[r2SCAN+rVV10] ThSbSe [P4/nmm]: density ρ = 9.02 g/cm^3, energy relative to competing phases = 26 meV/atom, crystal binding energy relative to isolated atoms = 5.42 eV per atom, electronic DOS g(E_F) = 0.43 per eV per atom
[r2SCAN+rVV10] CsPdTlP2 [Cmcm]: density ρ = 6.14 g/cm^3, energy relative to competing phases = 69 meV/atom, crystal binding energy relative to isolated atoms = 3.35 eV per atom
[r2SCAN+rVV10] lithium barium antimonide LiBaSb [No. 62]: enthalpy of formation = -1.14 eV per atom
[r2SCAN+rVV10] NaK5O2Cl2 [No. 38] (remark: without LO-TO splitting): ω_max(Γ) = 389 cm-1
[a learned potential, at 300 K with vibrations, on a structure that the potential relaxed and DFT didn't] zirconium thallium antimonide Zr5Tl3Sb [No. 193]: MLIP atomic volume at 300 K with phonon contributions = 22.50 Å³ per atom
[GGA-PBE] barium tungsten phosphide Ba2W3P3 [No. 187]: theoretical energy band gap = 0.00 eV
[r2SCAN+rVV10] SrBrCl [P4/nmm], no spin: volume per atom = 30.5 Å³ per atom
[r2SCAN+rVV10] LuHBr2 [No. 160]: enthalpy of formation = -1.67 eV per atom